Calculated properties

MS1 predicts that YScIn2N4 (Pmm2) (remark: doubtful) has a hole mass (harmonic mean over directions) of 0.650 m_e.
SG4 predicts that Zn3STe2 (Cmc2_1) has a hole mass (harmonic mean over directions) of 0.321 m_e.
DFT-LDA gives Ba2CaPbTe4 (P2/m) a hole mass (harmonic mean over directions) of 0.481 m_e.
r2SCAN+D3(BJ) gives magnesium fluorotitanate (Fm-3m) (remark: doubtful) a hole mass (harmonic mean over directions) of 3.069 m_e.
GGA-PBEsol predicts that Al7P4As3 (R3m) has a hole mass (harmonic mean over directions) of 0.306 m_e, a shear modulus (Hill average) of 43.01 GPa, a Young's modulus (Hill average) of 109.5 GPa, an elastic constant C11 of 146.2 GPa and an elastic constant C12 of 51.97 GPa.
WC predicts that ordered Mg0.5Hg0.5O (R-3m) has a hole mass (harmonic mean over directions) of 1.307 m_e.
GGA-PBEsol predicts that NaSrSCl (R3m) (remark: doubtful) has a hole mass (harmonic mean over directions) of 1.473 m_e.
r2SCAN meta-GGA predicts that In3BP3Sb (Amm2) has a hole mass (harmonic mean over directions) of 0.119 m_e.
HISS gives ordered Sr3Si0.5Ge0.5O (Imm2) a hole mass (harmonic mean over directions) of 0.144 m_e, a highest zone-centre vibration of the computed cell of 361.6 cm⁻¹ and an energy of mixing from Sr3SiO and Sr3GeO in the Imma structure of 0.060 meV/atom.
DFT-LDA gives ordered CaCd0.5Zn0.5O2 (I-42m) a hole mass (harmonic mean over directions) of 2.273 m_e.
r2SCAN meta-GGA predicts that YNbO4 (P2/c) has a hole mass (harmonic mean over directions) of 1.776 m_e.
r2SCAN meta-GGA gives CaMg3Ta2N6 (P1) (remark: doubtful) a hole mass (harmonic mean over directions) of 2.465 m_e.
HISS gives Ba2Cu2HfS5 (C2/m) a hole mass (harmonic mean over directions) of 0.556 m_e.
r2SCAN+SOC predicts that K3AlP2 (Ibam) has a hole mass (harmonic mean over directions) of 1.103 m_e.
DFT-LDA predicts that Ga2CS (P-4m2) has a hole mass (harmonic mean over directions) of 0.310 m_e.
vdW-DF2 gives LuMgNO (P4/mmm) a hole mass (harmonic mean over directions) of 0.268 m_e.
r2SCAN meta-GGA predicts that Rb2MnF5Br (I4mm) has a hole mass (harmonic mean over directions) of 1.760 m_e and a largest spin moment on one atom of 2.623 μB.
GGA-PBEsol predicts that Sr2ZnO3 (Imm2) (remark: doubtful) has a hole mass (harmonic mean over directions) of 2.590 m_e.
SOGGA11 gives CaAlGaSe4 (Ama2) (remark: doubtful) a hole mass (harmonic mean over directions) of 0.618 m_e.
DFT-LDA gives YAgS2 (P-42_1m) a hole mass (harmonic mean over directions) of 0.612 m_e.
SCAN+rVV10 predicts that Be2PdO4 (Cmmm) has a hole mass (harmonic mean over directions) of 2.021 m_e.
HISS predicts that Cu2CdSiSeSTe2 (P1) has a hole mass (harmonic mean over directions) of 0.306 m_e, a shear modulus (Hill average) of 27.10 GPa, a Young's modulus (Hill average) of 70.75 GPa, a highest zone-centre vibration of the computed cell of 482.8 cm⁻¹, an energy of mixing from Cu2CdSiS2Te2 and Cu2CdSiSe2Te2 in the C2 structure of 0.716 meV/atom and a Poisson's ratio (Hill average) of 0.305.
HSE06 hybrid DFT predicts that Li2HgSiS2Se2 (Fmm2) (remark: doubtful) has a hole mass (harmonic mean over directions) of 0.965 m_e.
HISS predicts that Ba2Ag2Cd2S5 (C2/m) has a hole mass (harmonic mean over directions) of 0.601 m_e.